Crystal & Space group & Method & Result \\
\hline
trigonal Al₃PAs₂ & P3m1 & GFN1-xTB (tight binding) & average volume per atom 22 Å³ per atom \\
MgSiAs2 & Pna21 & WC & hole conductivity effective mass (directional harmonic mean) 0.259 m_0 \\